Within r²SCAN, KNa2BN2 (space group I4/mmm, #139) is found to have a hole eff. mass (ab plane) of 2.7 m_0 and a hole effective mass along [001] of 2.7 m_0.